Calculated properties

Q: What does GGA-PBE give for the Zr3CN2(001) surface [I4/mmm] (14.0 Å thick film)?
A: The DOS within ~0.2 eV of E_F is 0.275 states/eV per atom.

Q: What does GGA-PBEsol give for the (11-20) surface of MoOs [P-6m2] (8.3 Å film)?
A: The DOS within ~0.2 eV of E_F is 0.835 states/eV per atom.

Task: estimate the GGA-PBE result for ordered PdSi0.5Ge0.5 [P2_1].
Answer: DOS within ~0.2 eV of E_F 0.306 states/eV per atom

Q: What does GGA-PBEsol give for the bcc tantalum metal(110) surface (9.3 Å thick film)?
A: The DOS within ~0.2 eV of E_F is 1.280 states/eV per atom.

Task: estimate the PW91 result for the (110) surface of CoCuAl2 [P4/mmm] (8.0 Å film).
Answer: DOS within ~0.2 eV of E_F 0.512 states/eV per atom, spin polarization near the Fermi level -6.43 % and highest spin moment of any atom 0.269 μB

Q: What does GGA-PBE give for the Ta2ZrC3(001) surface [Immm] (9.6 Å thick film)?
A: The DOS within ~0.2 eV of E_F is 0.348 states/eV per atom.

Q: What does r²SCAN give for the (001) surface of FeB-type HfSi [Pnma] (10.4 Å film)?
A: The DOS within ~0.2 eV of E_F is 0.569 states/eV per atom.

Task: estimate the GGA-PBEsol result for the NiTiSi2(100) surface [Pmn2_1] (5.7 Å thick film).
Answer: DOS within ~0.2 eV of E_F 0.749 states/eV per atom

Q: What does DFT-LDA give for the NiFeB2(100) surface [Pmn2_1] (4.6 Å thick film) (remark: doubtful)?
A: The DOS within ~0.2 eV of E_F is 0.513 states/eV per atom.

Task: estimate the r²SCAN+rVV10 result for eta-AuSn4 [Ccce].
Answer: DOS within ~0.2 eV of E_F 0.400 states/eV per atom

Q: What does GGA-PBE give for the Mo5Nb(010) surface [Cmmm] (13.3 Å thick film)?
A: The DOS within ~0.2 eV of E_F is 0.693 states/eV per atom.

Task: estimate the GGA-PBE result for RuIr2NiAl4 [R-3m].
Answer: DOS within ~0.2 eV of E_F 0.461 states/eV per atom

Task: estimate the GGA-PBE result for a (001) surface slab of Cu3Ni2 (~12 Å thick ({110} of the parent cubic lattice), outermost Cu replaced by Ag) (remark: doubtful).
Answer: DOS within ~0.2 eV of E_F 0.808 states/eV per atom

Task: estimate the GGA-PBE result for the rock-salt tantalum monocarbide(110) surface (9.4 Å thick film).
Answer: DOS within ~0.2 eV of E_F 0.366 states/eV per atom

Q: What does GGA-PBEsol give for the Cu3InO2(0001) surface [R-3m] (9.7 Å thick film)?
A: The DOS within ~0.2 eV of E_F is 0.059 states/eV per atom.

Task: estimate the GGA-PBEsol result for AlB2N2P [Imm2].
Answer: DOS within ~0.2 eV of E_F 0.096 states/eV per atom

Task: estimate the rSCAN result for beta-tin silicon [I4_1/amd].
Answer: DOS within ~0.2 eV of E_F 0.334 states/eV per atom and mean Fermi speed 13.04 10⁵ m/s

Task: estimate the GGA-PBE result for a (001) surface slab of elemental silver (approximately 12 Å thick, with Cu on the outermost Ag sites).
Answer: DOS within ~0.2 eV of E_F 0.285 states/eV per atom

Q: What does PW91 give for the (001) surface of TaNb2C3 [I4/mmm] (20.2 Å film)?
A: The DOS within ~0.2 eV of E_F is 0.326 states/eV per atom.

Task: estimate the PBE+D3(BJ) result for fluorite-type Ga2Au.
Answer: DOS within ~0.2 eV of E_F 0.319 states/eV per atom and mean Fermi speed 11.77 10⁵ m/s

Q: What does GGA-PBE give for the (10-10) surface of delta-Al3Ni2 [P-3m1] (10.5 Å film)?
A: The DOS within ~0.2 eV of E_F is 0.431 states/eV per atom.

Task: estimate the DFT-LDA result for the hcp lithium metal(0001) surface [P6_3/mmc] (7.6 Å thick film).
Answer: DOS within ~0.2 eV of E_F 0.539 states/eV per atom

Q: What does GGA-PBE give for the (001) surface of Pd2Ni3 [Immm] (20.3 Å film)?
A: The DOS within ~0.2 eV of E_F is 1.715 states/eV per atom, the spin polarization near the Fermi level is -80.55 % and the highest spin moment of any atom is 0.852 μB.

Task: estimate the GGA-PBEsol result for the (110) surface plane of beta-brass (ZnCu) (12.4 Å thick film) (remark: doubtful).
Answer: DOS within ~0.2 eV of E_F 0.295 states/eV per atom